{"formula": "reaction cyclo[C(C)CHCHCHCH]* → CHCHC(C)CHCH* on Si-terminated HfSi(210) (axes b < c < a)", "xc": "harmonic transition-state theory on optB88-vdW//rev-vdW-DF2", "remark": "the same calculation in rev-vdW-DF2 missed its lab check on barriers", "log10 k_fwd (s⁻¹) at 200 °C": -1.0, "log10 k_fwd (s⁻¹) at 300 °C": 1.4, "log10 k_fwd (s⁻¹) at 400 °C": 3.2, "base-10 logarithm of the reverse reaction rate constant in s⁻¹ at 300 °C": 5.3}
{"formula": "reaction Co(tmeda)Cl2* → CoCl2* + tmeda* on Si-terminated CoSi2(111) precovered with 8.1 H per nm²", "case": "1.49 nm² cell, tmeda: tetramethylethylenediamine", "xc": "harmonic transition-state theory on RPBE//rev-vdW-DF2", "remark": "an adsorbed state may be short-lived; it may split as it lands; the layer has a lower arrangement that the search missed; may be too fast, as any rise to the separated fragments isn't counted", "log10 k_fwd (s⁻¹) at 200 °C": 8.1, "log10 k_fwd (s⁻¹) at 300 °C": 9.0, "log10 k_fwd (s⁻¹) at 400 °C": 9.7}
{"formula": "elementary step HCOOH(ad) → COOH(ad) + H(ad) on acac-modified Ru(0001) (ligand density 2.5 nm⁻²)", "case": "1.59 nm² cell, acac: acetylacetonate", "xc": "harmonic transition-state theory on r2SCAN+rVV10//rev-vdW-DF2", "remark": "the same calculation in rev-vdW-DF2 missed its lab check on clean surfaces' barriers; the saddle is mainly another motion than the bond's breaking", "log10 k_fwd (s⁻¹) at 200 °C": 12.1, "log10 k_fwd (s⁻¹) at 300 °C": 12.3, "log10 k_fwd (s⁻¹) at 400 °C": 12.4, "log10(k_rev/s⁻¹) at 300 °C, per site at unit coverages": 3.7}
{"formula": "surface reaction SiH₂I₂_ad → SiH₂I_ad + I_ad on Si-terminated MoSi₂(112) (tetragonal phase) in the presence of 6.5 coadsorbed Br per nm²", "case": "1.24 nm² cell", "xc": "harmonic transition-state theory on r2SCAN+rVV10//rev-vdW-DF2", "remark": "the same calculation in rev-vdW-DF2 missed its lab check on clean surfaces' barriers; the surface itself rearranges; the layer has a lower arrangement that the search missed; the barrier may be too high, as the path starts above the reactants' lowest state; the layer rearranges into a higher form than its reference, and a lower one may exist", "log10 k_fwd (s⁻¹) at 200 °C": -13.2, "log10 k_fwd (s⁻¹) at 300 °C": -8.8, "log10 k_fwd (s⁻¹) at 400 °C": -5.6}
{"formula": "cyclo[CCH₂CH₂CHCCHCH₂CH]* → cyclo[CCHCH₂CHCCHCH₂CH]* + H* on Pt(111)", "xc": "harmonic transition-state theory on r2SCAN+rVV10//rev-vdW-DF2", "remark": "the same calculation in rev-vdW-DF2 missed its lab check on barriers", "log10 k_fwd (s⁻¹) at 200 °C": 6.4, "log10 k_fwd (s⁻¹) at 300 °C": 7.6, "log10 k_fwd (s⁻¹) at 400 °C": 8.4, "log10(k_rev/s⁻¹) at 300 °C, per site at unit coverages": 4.7}
{"formula": "the reaction CHCHCHCHCCH* → CHCHCHCH* + CHC* on Hf/N-terminated HfN(100)", "xc": "harmonic transition-state theory on rev-vdW-DF2", "remark": "this method missed its lab check on barriers; a much lower path may exist", "log10 k_fwd (s⁻¹) at 200 °C": -0.6, "log10 k_fwd (s⁻¹) at 300 °C": 1.8, "log10 k_fwd (s⁻¹) at 400 °C": 3.5, "log10(k_rev/s⁻¹) at 300 °C, per site at unit coverages": 7.1}
{"formula": "the reaction SiHI2* → SiI2* + H* on Sc/Si-terminated ScSi(010) (axes c < a < b)", "xc": "harmonic transition-state theory on optB88-vdW//rev-vdW-DF2", "remark": "the same calculation in rev-vdW-DF2 missed its lab check on barriers; only an estimate, as no saddle converged; a reactant or product has no intact minimum; further bonds break past the saddle", "log10 k_fwd (s⁻¹) at 200 °C": 10.6, "log10 k_fwd (s⁻¹) at 300 °C": 11.1, "log10 k_fwd (s⁻¹) at 400 °C": 11.5}
{"formula": "reaction TiCl₄* + SiCl₃* → TiCl₃* + SiCl₄* on the Si/Ti-terminated Ti₅Si₃(0001) surface", "xc": "harmonic transition-state theory on optB88-vdW//rev-vdW-DF2", "remark": "the same calculation in rev-vdW-DF2 missed its lab check on barriers; the program warned about an electronic state; a much lower path may exist; only an estimate, as no saddle converged; further bonds break past the saddle", "log10 of the forward rate coefficient in s⁻¹ per surface site at 200 °C, for unit coverages of the reactants": -5.0, "log10 of the forward rate coefficient in s⁻¹ per surface site at 300 °C, for unit coverages of the reactants": -1.8, "log10 of the forward rate coefficient in s⁻¹ per surface site at 400 °C, for unit coverages of the reactants": 0.5, "log10(k_rev/s⁻¹) at 300 °C, per site at unit coverages": -0.6}
{"formula": "PH* + * → H* + P* on Al-terminated Ni₂Al₃(101̄1), with * a surface site", "xc": "harmonic transition-state theory on r2SCAN+rVV10//rev-vdW-DF2", "remark": "the same calculation in rev-vdW-DF2 missed its lab check on barriers", "log10 k_fwd (s⁻¹) at 200 °C": 10.1, "log10 k_fwd (s⁻¹) at 300 °C": 10.6, "log10 k_fwd (s⁻¹) at 400 °C": 10.9, "log10(k_rev/s⁻¹) at 300 °C, per site at unit coverages": 0.3}
{"formula": "reaction Ni(tmeda)* → Ni(CH3N(CH2)CH2CH2N(CH3)CH3)* + H* on Al-terminated NiAl(100)", "case": "tmeda: tetramethylethylenediamine", "xc": "harmonic transition-state theory on rev-vdW-DF2", "remark": "this method missed its lab check on barriers; the barrier may be too low, as DFT didn't follow the whole path", "log10 k_fwd (s⁻¹) at 200 °C": 2.0, "log10 k_fwd (s⁻¹) at 300 °C": 3.9, "log10 k_fwd (s⁻¹) at 400 °C": 5.3, "log10(k_rev/s⁻¹) at 300 °C, per site at unit coverages": -3.7}
{"formula": "reaction Ru(dmbd)(CO)2* → Ru(dmbd)(CO)* + CO* on Al/Ru-terminated RuAl(110)", "case": "dmbd: 2,3-dimethylbutadiene", "xc": "harmonic transition-state theory on r2SCAN+rVV10//rev-vdW-DF2", "remark": "the same calculation in rev-vdW-DF2 missed its lab check on barriers; the slab's lower magnetic state isn't used", "log10 k_fwd (s⁻¹) at 200 °C": 10.1, "log10 k_fwd (s⁻¹) at 300 °C": 10.7, "log10 k_fwd (s⁻¹) at 400 °C": 11.1, "log10(k_rev/s⁻¹) at 300 °C, per site at unit coverages": 7.1}
{"formula": "the reaction Al(Me-amd)I2* → AlI2* + Me-amd* on Al/Cu-terminated θ-CuAl2(101)", "case": "Me-amd: N,N'-dimethylacetamidinate", "xc": "harmonic transition-state theory on rev-vdW-DF2", "remark": "this method missed its lab check on barriers", "log10 k_fwd (s⁻¹) at 200 °C": 9.0, "log10 k_fwd (s⁻¹) at 300 °C": 9.8, "log10 k_fwd (s⁻¹) at 400 °C": 10.4, "log10 of the fraction of gas-phase collisions with the surface that lead to reaction at 300 °C": 0.0}
{"formula": "the reaction Al(CH3)2Cl* → Al(CH3)2* + Cl* on Al-terminated γ-TiAl(110) precovered with 3.7 CH3CH(CH3)O per nm²", "case": "1.37 nm² cell", "xc": "harmonic transition-state theory on r2SCAN+rVV10//rev-vdW-DF2", "remark": "the same calculation in rev-vdW-DF2 missed its lab check on clean surfaces' barriers; an adsorbed state may be short-lived; the layer rearranges into a higher form than its reference, and a lower one may exist; the search may have missed a lower arrangement of the layer; no saddle, as the path falls straight to the products; the slab's lower magnetic state isn't used; may be too fast, as any rise to the separated fragments isn't counted", "log10 k_fwd (s⁻¹) at 200 °C": 8.9, "log10 k_fwd (s⁻¹) at 300 °C": 8.9, "log10 k_fwd (s⁻¹) at 400 °C": 9.0}
{"formula": "reaction Al(C2H5)2(MeCp)* → Al(C2H5)2* + (MeCp)* on Al-terminated D023-ZrAl3(110)", "xc": "harmonic transition-state theory on r2SCAN+rVV10//rev-vdW-DF2", "remark": "the same calculation in rev-vdW-DF2 missed its lab check on barriers; a reactant or product has no intact minimum", "log10 k_fwd (s⁻¹) at 200 °C": 9.4, "log10 k_fwd (s⁻¹) at 300 °C": 10.0, "log10 k_fwd (s⁻¹) at 400 °C": 10.4, "log10 of the fraction of gas-phase collisions with the surface that lead to reaction at 300 °C": 0.0}
{"formula": "CH₃OH(ads) → CH₂OH(ads) + H(ads) on Rh(211) at a Cl precoverage of 5.6 nm⁻²", "case": "1.07 nm² cell", "xc": "harmonic transition-state theory on RPBE//rev-vdW-DF2", "remark": "the barrier may be too high, as the path starts above the reactants' lowest state", "log10 k_fwd (s⁻¹) at 200 °C": 4.5, "log10 k_fwd (s⁻¹) at 300 °C": 5.9, "log10 k_fwd (s⁻¹) at 400 °C": 6.9, "log10(k_rev/s⁻¹) at 300 °C, per site at unit coverages": 9.6}
{"formula": "SiBr₂CH₃* → CH₃* + SiBr₂* on W(110)", "xc": "harmonic transition-state theory on RPBE//rev-vdW-DF2", "remark": "the barrier may be far too high, as the path may not begin at the reactant's lowest pose; only an estimate, as no saddle converged; a reactant or product has no intact minimum; further bonds break past the saddle", "log10 k_fwd (s⁻¹) at 200 °C": -6.3, "log10 k_fwd (s⁻¹) at 300 °C": -2.9, "log10 k_fwd (s⁻¹) at 400 °C": -0.5}
{"formula": "the reaction CHCHCHCHCHCH* → 2 CHCHCH* on Ir(100)", "xc": "harmonic transition-state theory on rev-vdW-DF2", "remark": "this method missed its lab check on barriers", "log10 k_fwd (s⁻¹) at 200 °C": 0.5, "log10 k_fwd (s⁻¹) at 300 °C": 2.8, "log10 k_fwd (s⁻¹) at 400 °C": 4.5, "log10(k_rev/s⁻¹) at 300 °C, per site at unit coverages": -1.3}
{"formula": "reaction SiH3CH3* → SiH2CH3* + H* on Si-terminated IrSi(011) (axes b < a < c) precovered with 4.4 PF3 per nm²", "case": "1.57 nm² cell", "xc": "harmonic transition-state theory on rev-vdW-DF2", "remark": "this method missed its lab check on clean surfaces' barriers", "log10 k_fwd (s⁻¹) at 200 °C": 8.9, "log10 k_fwd (s⁻¹) at 300 °C": 9.2, "log10 k_fwd (s⁻¹) at 400 °C": 9.4, "log10(k_rev/s⁻¹) at 300 °C, per site at unit coverages": 5.9}
{"formula": "elementary step CH₃CH₂I(ad) → C₂H₅(ad) + I(ad) on acac-modified Mo(110) (ligand density 2.3 nm⁻²)", "case": "1.75 nm² cell, acac: acetylacetonate", "xc": "harmonic transition-state theory on optB88-vdW//rev-vdW-DF2", "remark": "the same calculation in rev-vdW-DF2 missed its lab check on clean surfaces' barriers; the layer has a lower arrangement that the search missed", "log10 k_fwd (s⁻¹) at 200 °C": 6.0, "log10 k_fwd (s⁻¹) at 300 °C": 7.2, "log10 k_fwd (s⁻¹) at 400 °C": 8.1}
{"formula": "decomposition of Si₃H₈* to SiH₃SiHSiH₃* + H* over Co/Si-terminated CoSi(100) in the presence of preadsorbed atomic chlorine (8.5 atoms/nm²)", "case": "1.17 nm² cell", "xc": "harmonic transition-state theory on RPBE//rev-vdW-DF2", "remark": "the surface itself rearranges; it may split as it lands; the layer rearranges into a higher form than its reference, and a lower one may exist; the barrier may be too low, as DFT didn't follow the whole path; the reactant is unbound in this method, so this means little", "log10 k_fwd (s⁻¹) at 200 °C": -17.4, "log10 k_fwd (s⁻¹) at 300 °C": -12.6, "log10 k_fwd (s⁻¹) at 400 °C": -9.2}
{"formula": "hydrogen loss from adsorbed CH₃CH₂CH₂ (CH₃CH₂CH₂* → CH₃CHCH₂* + H*) on the Si/Ti-terminated C54-TiSi₂(131) slab with bulk axes a < b < c", "xc": "harmonic transition-state theory on optB88-vdW//rev-vdW-DF2", "remark": "the same calculation in rev-vdW-DF2 missed its lab check on barriers", "log10 k_fwd (s⁻¹) at 200 °C": 8.4, "log10 k_fwd (s⁻¹) at 300 °C": 9.4, "log10 k_fwd (s⁻¹) at 400 °C": 10.2, "log10(k_rev/s⁻¹) at 300 °C, per site at unit coverages": 10.5}
{"formula": "elementary reaction CH₃C(CH₃)CH₃* → CH₃C(CH₂)CH₃* + H* on Si-terminated WSi₂(112) (tetragonal phase) at a preadsorbed Si coverage of 14.5 nm⁻²", "case": "1.24 nm² cell", "xc": "harmonic transition-state theory on rev-vdW-DF2", "remark": "this method missed its lab check on clean surfaces' barriers; the surface itself rearranges; the layer rearranges into a lower form than its reference; an adsorbed state may be short-lived; the search may have missed a lower arrangement of the layer", "log10 k_fwd (s⁻¹) at 200 °C": -4.0, "log10 k_fwd (s⁻¹) at 300 °C": -1.0, "log10 k_fwd (s⁻¹) at 400 °C": 1.1}
{"formula": "elementary step SiIN(C(CH₃)(NCH(CH₃)₂))(CH(CH₃)₂)(ads) → iPr-amd(ads) + SiI(ads) on NiSi(010) with Ni/Si termination, indexed with axes b < a < c", "case": "iPr-amd: N,N'-diisopropylacetamidinate", "xc": "harmonic transition-state theory on rev-vdW-DF2", "remark": "this method missed its lab check on barriers; the surface itself rearranges; only an estimate, as no saddle converged", "log10 k_fwd (s⁻¹) at 200 °C": 11.9, "log10 k_fwd (s⁻¹) at 300 °C": 12.1, "log10 k_fwd (s⁻¹) at 400 °C": 12.3, "log10(k_rev/s⁻¹) at 300 °C, per site at unit coverages": 5.7}
{"formula": "the reaction SiCl* → Cl* + Si* on Ru/Si-terminated CsCl-type RuSi(110) precovered with 6.2 P per nm²", "case": "0.97 nm² cell", "xc": "harmonic transition-state theory on RPBE//rev-vdW-DF2", "remark": "the barrier may be too high, as the path starts above the reactants' lowest state; the surface itself rearranges", "log10 k_fwd (s⁻¹) at 200 °C": 4.5, "log10 k_fwd (s⁻¹) at 300 °C": 6.0, "log10 k_fwd (s⁻¹) at 400 °C": 7.0}
{"formula": "elementary step cyclo[C(CH₃)(SiI₂)CHCHCHCH]* → cyclo[C(CH₃)(SiI)CHCHCHCH]* + I* on ZrSi₂(021) with Si termination (lattice setting c < a < b)", "xc": "harmonic transition-state theory on r2SCAN+rVV10//rev-vdW-DF2", "remark": "the same calculation in rev-vdW-DF2 missed its lab check on barriers; the saddle has no imaginary mode on a rigid slab; the barrier may be too low, as DFT didn't follow the whole path", "log10 k_fwd (s⁻¹) at 200 °C": 9.2, "log10 k_fwd (s⁻¹) at 300 °C": 9.8, "log10 k_fwd (s⁻¹) at 400 °C": 10.2, "log10(k_rev/s⁻¹) at 300 °C, per site at unit coverages": -0.9}
{"formula": "CCCHCCC* → CCHCC* + C2* on the Al/Ir-terminated IrAl(110) surface with 15.6 preadsorbed Al atoms/nm²", "case": "1.02 nm² cell", "xc": "harmonic transition-state theory on RPBE//rev-vdW-DF2", "remark": "the surface itself rearranges; an adsorbed state may be short-lived; the barrier may be too high, as the path starts above the reactants' lowest state", "log10 k_fwd (s⁻¹) at 200 °C": -7.2, "log10 k_fwd (s⁻¹) at 300 °C": -3.5, "log10 k_fwd (s⁻¹) at 400 °C": -1.0, "log10(k_rev/s⁻¹) at 300 °C, per site at unit coverages": -0.7}
{"formula": "the reaction SiHCl3* → SiHCl2* + Cl* on Si-terminated TaSi2(10-12) precovered with 3.9 N(CH3)2 per nm²", "case": "1.53 nm² cell", "xc": "harmonic transition-state theory on optB88-vdW//rev-vdW-DF2", "remark": "the same calculation in rev-vdW-DF2 missed its lab check on clean surfaces' barriers; the barrier may be too low, as DFT didn't follow the whole path", "log10 k_fwd (s⁻¹) at 200 °C": 1.4, "log10 k_fwd (s⁻¹) at 300 °C": 3.4, "log10 k_fwd (s⁻¹) at 400 °C": 4.9, "log10(reaction probability per collision from the gas) at 300 °C, site blocking by the layer ignored": -8.7}
{"formula": "bond scission in Ni(CO)₄* to give Ni(CO)₃* and CO* on Si-terminated NiSi₂(111) with a pre-existing I adlayer of 5.2 atoms per nm²", "case": "1.15 nm² cell", "xc": "harmonic transition-state theory on optB88-vdW//rev-vdW-DF2", "remark": "the same calculation in rev-vdW-DF2 missed its lab check on clean surfaces' barriers; only an estimate, as no saddle converged; may be too fast, as any rise to the separated fragments isn't counted", "log10 k_fwd (s⁻¹) at 200 °C": -0.5, "log10 k_fwd (s⁻¹) at 300 °C": 1.3, "log10 k_fwd (s⁻¹) at 400 °C": 2.6, "log10(reaction probability per collision from the gas) at 300 °C, site blocking by the layer ignored": -10.8}
{"formula": "the reaction Co(EtCp)2* → Co(EtCp)* + (EtCp)* on Co(0001)", "xc": "harmonic transition-state theory on r2SCAN+rVV10//rev-vdW-DF2", "remark": "the same calculation in rev-vdW-DF2 missed its lab check on barriers; its magnetic state may differ from rev-vdW-DF2's; the path may rise further; only an estimate, as no saddle converged", "log10 k_fwd (s⁻¹) at 200 °C": -1.2, "log10 k_fwd (s⁻¹) at 300 °C": 1.2, "log10 k_fwd (s⁻¹) at 400 °C": 2.9, "log10(k_rev/s⁻¹) at 300 °C, per site at unit coverages": -12.3, "log10 of the fraction of gas-phase collisions with the surface that lead to reaction at 300 °C": -2.3}
{"formula": "reaction Pt(CH3)3(Cp)* → Pt(CH3)3* + (Cp)* on Si-terminated PtSi(011) (axes b < a < c) precovered with 15.8 Si per nm²", "case": "1.58 nm² cell", "xc": "harmonic transition-state theory on RPBE//rev-vdW-DF2", "remark": "the search may have missed a lower arrangement of the layer; DFT didn't follow the whole path; may be too fast, as any rise to the separated fragments isn't counted; the reactant is unbound in this method, so this means little", "log10 k_fwd (s⁻¹) at 200 °C": 4.0, "log10 k_fwd (s⁻¹) at 300 °C": 5.4, "log10 k_fwd (s⁻¹) at 400 °C": 6.4}
{"formula": "reaction Co(CH3N(CH2)CH2CH2N(CH3)CH3)* → Co* + CH3N(CH2)CH2CH2N(CH3)CH3* on Al/Co-terminated CoAl(110) precovered with 2.2 I per nm²", "case": "0.91 nm² cell", "xc": "harmonic transition-state theory on RPBE//rev-vdW-DF2", "remark": "the barrier may be too high, as the path starts above the reactants' lowest state; only an estimate, as no saddle converged", "log10 k_fwd (s⁻¹) at 200 °C": -2.3, "log10 k_fwd (s⁻¹) at 300 °C": 0.4, "log10 k_fwd (s⁻¹) at 400 °C": 2.3, "log10(k_rev/s⁻¹) at 300 °C, per site at unit coverages": 5.7}
{"formula": "the reaction AlH* → Al* + H* on Ni(111)", "xc": "harmonic transition-state theory on RPBE//rev-vdW-DF2", "remark": "the saddle is mainly another motion than the bond's breaking", "log10 k_fwd (s⁻¹) at 200 °C": 4.4, "log10 k_fwd (s⁻¹) at 300 °C": 5.9, "log10 k_fwd (s⁻¹) at 400 °C": 6.9, "log10(k_rev/s⁻¹) at 300 °C, per site at unit coverages": 6.7}